Within PBEsol, ZrCuGeAs (100) (No. 129) (7.4 Å film) is found to have a work function φ of 4.6 eV.

Within LDA, WMoSSe3 (Pm) is found to have a calculated VBM–CBM gap of 0.8 eV.

Sn$_3$Ge$_2$Si (010) (No. 8) (8.6 Å film, hydrogen-capped) was studied in r2SCAN, where its E$_{vac}$ − E$_{VBM}$ equals 4.7 eV.

Neutral V$_{Al}$ (next to 3 Ag and 9 Al) in TiAgAl$_3$ (No. 160) (35-atom cell, from the pure elements) was studied in PET-MAD-S 1.6 (machine-learned potential), where its E$_{form}$ equals 0.8 eV.

Within r2SCAN, Zr$_{Hf}$ (site 4 of 5) in MgHf$_{12}$In$_3$ (No. 123) (8.33% Zr) is found to have a lattice constant a of 4.421 Å, a c lattice constant of 17.68 Å, an average of the 12 shortest interatomic distances from the doping site of 3.135 Å and a per-atom volume change ΔV/V$_0$ of 0.316 %.

Within r2SCAN, RuPt (110) (No. 123) (5.7 Å film) is found to have a calculated VBM–CBM gap of 0.0 eV.

Within r2SCAN, B$_{N}$ (site 2 of 3) in Nb$_5$WC$_3$N$_3$ (No. 156) (1 in 12) is found to have a substitutional energy of 2.4 eV.

The (100) surface of Cd5SSe4 (I-4) (9.5 Å film) was studied in PBEsol, where its calculated direct band gap equals 0.913 eV.

Within r2SCAN, S$_{O}$ in BaWO$_4$ (No. 15) (1 in 16) is found to have a substitutional energy of 3.1 eV.

Within EAM (force field), Zr$_4$Ag$_3$ (No. 139) is found to have a minimum optical phonon frequency ω$_{min}$ at the Γ point (imaginary modes negative) of 69.43 cm^-1.

Hf$_3$Mn$_8$Al (No. 156) was studied in PBEsol+DMFT, where its largest local d moment surviving at long times in the paramagnet equals 0.750 μB and its largest instantaneous d-shell magnetic moment equals 2.155 μB.

Within r2SCAN, Ti$_2$Hf$_2$MoC$_5$ (No. 166) is found to have a lattice constant a of 3.151 Å and a c lattice constant of 38.66 Å.

AuNiBi$_2$ (No. 164) was studied in r2SCAN, where its D(E) averaged from about 0.4 eV below to about 0.4 eV above E$_F$ equals 0.474 states/eV per atom.

InAl$_4$PSb$_4$ (No. 82) was studied in r2SCAN, where its E$_f$ equals -0.3 eV/atom.

Within PBEsol, La2NiGaSi2 (Imm2) is found to have a D(E) averaged from about 0.2 eV below to about 0.2 eV above E$_F$ of 0.699 states/eV per atom, a polycrystalline shear modulus in the Voigt-Reuss-Hill approximation of 45.33 GPa, a Hill-averaged Young's modulus of 116.9 GPa, a ν (Hill average) of 0.289, a longitudinal wave speed c$_L$ in a polycrystal of 4.985 km/s and a shear sound speed (polycrystalline) of 2.715 km/s.

A two-dimensional crystal of Sn$_3$TeSe$_8$ (No. 166) (2 layers) was studied in TM, where its conduction band minimum below the vacuum level equals 5.3 eV.